formula & space group & system & method & remark & result \\
\hline
InAl₃As₄ & P4̄3m, cubic & I_As defect, ordered phase of the alloy & G0W0 from r2SCAN + r2SCAN relaxation energies & a charge may not be stable; not converged with the cell's size; not checked against measurements & E(1+/2+) - E_VBM 1.76 eV; E(0/1+) - E_VBM 1.76 eV \\
rock-salt PbSe & Fm-3m & interstitial Ta & r2SCAN+rVV10 with HSE06 band edges & a lower state may be missing; spin-orbit coupling matters here, and is left out; less sure for a partly filled d or f shell; an unsure finite-size correction; this method missed its lab check & E(4+/5+) - E_VBM 0.69 eV; E_CBM - E(4+/5+) 0.03 eV \\
aluminum nitride & - & Cl_N defect, total spin moment of 0 μB in the +2 charge state and 1 μB in the +1 charge state & DD-r2SCAN & - & E(1+/2+) - E_VBM 5.18 eV; E_CBM - E(1+/2+) 1.47 eV \\
interstitial Mo in amorphous ZrO₂ & - & lowest-energy site per supercell, averaged over supercells & DFT-r2SCAN & not checked against measurements; a learned potential made the glass; charge or spin leaves the guest in some cells & E(2+/3+) - E_VBM 3.06 eV \\